Compound	Symmetry	Functional	Elastic constant C33 [GPa]	Elastic constant C44 [GPa]	Poisson's ratio (Hill average)	Longitudinal speed of sound in a polycrystal [km/s]	Transverse speed of sound in a polycrystal [km/s]	Elastic Debye temperature [K]
PbTa7O9	P4/mmm, no. 123	r2SCAN meta-GGA	381.5	91.08	0.268	5.729	3.226	458.0